Computed values

crystal & space group & case & functional & remark & result \\
\hline
α-cristobalite SiO$_2$(101) with 4.9 single Si-OH groups per nm² & - & reaction O-SiH2(NHtBu)* → O-SiH2(NH2)* + Me2C=CH2 (alkene elimination; following O-H* + SiH2(NHtBu)2 → O-SiH2(NHtBu)* + tBuNH2; the grafted Si is bonded to one O of the surface), cell cross-section 1.63 nm² parallel to the surface & ωB97M-V//r²SCAN+rVV10 & not checked against measurements & overall reaction energy, products separated 0.90 eV; ΔE$_{rxn}$ (adsorbed products, before desorption) 0.58 eV; energy required to desorb the gaseous product 0.32 eV \\
amorphous HfO$_2$ with 6.7 OH per 100 Å² of surface & - & reaction [C4H7O2]* + HfCp(NMe2)3 → NMe2* + [C4H7O2]Hf(C5H5)(NMe2)2* (HfCp(NMe2)3 = (cyclopentadienyl)tris(dimethylamido)hafnium) at a full inhibitor layer of butanoic acid (bound by nPrCOOH + OH* → C4H7O2* + H2O; 5.0 per nm²), less one molecule per cell,, lateral cell area 1.19 nm², under 10 Pa of gas & transition-state theory on ωB97M-V//r²SCAN+rVV10 & not checked against measurements; from a constrained structure, not a true saddle; one patch of a glass that a learned potential made; the final products' energy is unknown; with estimated vibrations & log10 of the site-normalised net rate (s⁻¹) at 150 °C, parallel reactions not considered -40.1; log10 of the site-normalised net rate (s⁻¹) at 250 °C, parallel reactions not considered -33.4; log10 of the site-normalised net rate (s⁻¹) at 350 °C, parallel reactions not considered -28.7 \\
bare Ru(0001) substrate & - & ordered monolayer of the phosphonic acid C11H25O3P (R-PO(OH)2 → RPO3H* + ½ H2, R = undecyl), areal density 3.17 nm⁻², 1-molecule supercell & rev-vdW-DF2 & this kind of calculation missed its lab check; such tilts were far too large & tail-group tilt (from surface normal) 58 ° \\
manganese-doped ZrO$_2$ in the polar Pca2_1 phase, Mn on 3.12% of cation sites with compensating V_O on 1.56% of O sites & - & fully relaxed, single Zr$_{31}$MnO$_{63}$ SQS & HSE & not checked against measurements & calculated E$_g$ (counting any defect levels) 3.74 eV \\
indium phosphide & F$\bar{4}$3m & one-dimensional strain normal to (111), laterally clamped & GGA-PBEsol & - & true tensile stress at 1.2% strain 1.47 GPa; true tensile stress at 3% strain 3.54 GPa; true tensile stress at 6% strain 6.61 GPa; true tensile stress at 9% strain 9.13 GPa; true tensile stress at 12% strain 11.0 GPa; true tensile stress at 15% strain 11.9 GPa \\
reaction of [Ni(H$_2$O)$_6$]²⁺ with C$_8$H$_4$O$_4$²⁻ in water to give [Ni(C$_8$H$_4$O$_4$)(H$_2$O)$_5$] and H$_2$O & - & ligand, in any protonation state: phthalate & ωB97M-V/C-PCM//B3LYP-D4 with no outer waters & the same calculation in ωB97M-V/SMD missed its lab check & log10 of the stability constant at 25 °C 20.6 \\
monoclinic P21/c ZrO$_2$ with 6.25% cation-site Lu doping and 1.56% of O sites vacant for charge compensation & - & fully relaxed, single Zr$_{30}$Lu$_2$O$_{63}$ SQS & r²SCAN & not checked against measurements & short lattice constant of the pseudocubic cell 5.169 angstrom; pseudocubic lattice parameter b$_{pc}$, with a$_{pc}$ ≤ b$_{pc}$ ≤ c$_{pc}$ 5.232 angstrom; longest edge of the pseudocubic cell 5.337 angstrom \\
H$_2$O* + I* → HI* + OH* on Mo(321) & - & - & rev-vdW-DF2 & not checked against measurements & reaction energy for separately adsorbed reactants and products 0.75 eV \\
unsupported 6-cation-layer Hf$_{0.5}$Zr$_{0.5}$O$_2$ (001) slab cleaved from the monoclinic P21/c phase & - & layered Hf/Zr ordering, 1 adsorbed HF per face, 27 Å² surface cell & r²SCAN+rVV10 & not checked against measurements; sensitive to the arrangement of H; the k-mesh can miss a band edge & χ (from bulk CBM, face with higher E$_{vac}$) 3.56 eV; depth of the bulk conduction band minimum below vacuum on the lower-vacuum-level side 3.45 eV \\
stack of 5 WSe$_2$ monolayers arranged as AbA CaC AcA CaC AbA & - & stacking sequence read from the bottom up, capital letters denote anions & HSE06 on r²SCAN+rVV10 geometries & not checked against measurements & calculated E$_g$ 1.62 eV \\
clean tungsten (110) surface & - & dichlorobis(cyclopentadienyl)hafnium adsorbed on a full inhibitor layer of aniline (bound by aniline → C6H6N* + ½ H2; 2.0 per nm²), less one molecule per cell,, cell footprint 1.48 nm² & transition-state theory on rev-vdW-DF2//r²SCAN+rVV10 & not checked against measurements; with estimated vibrations & Arrhenius activation energy of molecular desorption at 250 °C 1.42 eV; log10 of the first-order rate constant for molecular desorption in s⁻¹ at 150 °C 1.8; log10 of the first-order rate constant for molecular desorption in s⁻¹ at 250 °C 5.1; log10 of the first-order rate constant for molecular desorption in s⁻¹ at 350 °C 7.2 \\
amorphous Si$_3$N$_4$ surface with 4.3 NH$_2$ nm⁻² and 4.3 NH nm⁻² & - & reaction N-[C4H8O]* + HfI4 → N-HfI3* + [C4H8O]I* at a full inhibitor layer of butanal (bound by butanal → C4H8O*; 0.9 per nm²), lateral cell area 1.16 nm², under 10 Pa of gas & transition-state theory on rev-vdW-DF2//r²SCAN+rVV10 & not checked against measurements; an unconfirmed saddle; its edge-sharing tetrahedra may be unusually reactive; one patch of a glass that a learned potential made; the slab has a lower form; with estimated vibrations & lg(k/s⁻¹) for the reaction starting from the adsorbed state, 250 °C 2.9 \\
strained Si$_{0.5}$Ge$_{0.5}$(001)-(2×1):Cl, lattice-matched in plane to Si (strain −2.0%) & - & reaction SiCl2(g) + Cl* → SiCl3* (insertion in a surface bond) at a surface Si atom, cell cross-section 2.36 nm² parallel to the surface & rev-vdW-DF2//r²SCAN+rVV10 & not checked against measurements; one random arrangement of the alloy & E$_a$ (relative to the adsorbed state) 0.37 eV; ΔE‡ measured from the infinitely separated reactants 0.10 eV; energy barrier of the reverse step 1.43 eV; overall reaction barrier, maximum energy rise from any state to a subsequent state 0.37 eV \\
wurtzite MgS, 180° domain wall, (21$\bar{3}$0) wall plane & - & IDB* inversion domain boundary, kinks every 2½ unit cells, wall step by motion of these kinks, biaxial strain of -3% normal to the c axis & HSE06 on r²SCAN+rVV10 geometries & not checked against measurements; small changes of the gap are unreliable & calculated E$_g$ (of a single domain, on the supercell's k-mesh) 4.63 eV; calculated E$_g$ (with the walls, on the supercell's k-mesh) 4.69 eV; VBM position relative to the single-domain VBM -0.02 eV; E$_c$ − E$_c$(single domain) 0.03 eV \\
amorphous Al$_2$O$_3$ with 7.2 OH per 100 Å² of surface & - & MoO2Cl2 adsorbed on a full inhibitor layer of 1,2,4-triazole (bound by triazole + OH* → C2H2N3* + H2O; 2.7 per nm²), less one molecule per cell,, cell footprint 1.11 nm² & r²SCAN+rVV10 & one patch of a glass that a learned potential made; the slab has a lower form & nearest-neighbour distance from the molecule's Cl to surface H 2.22 angstrom; nearest-neighbour distance from the molecule's O to surface H 1.85 angstrom; nearest-neighbour distance from the molecule's Mo to surface O 2.10 angstrom; z(Mo, precursor) − z(top heavy atom, undisturbed layer) -0.8 angstrom; total Bader charge of the adsorbed molecule -0.16 e \\
gaseous AgCl(CO)⁻ & - & doublet, anion of: carbonylchlorosilver & ωB97X-D3(BJ) & - & q$_{Hirshfeld}$(Ag) 0.09 e; q$_{Hirshfeld}$(Cl) -0.57 e; Hirshfeld charge on the CO ligand -0.51 e; Hirshfeld spin density on Ag 0.23; Hirshfeld spin density on Cl 0.03; integrated spin density on the CO ligand (Hirshfeld partitioning) 0.74 \\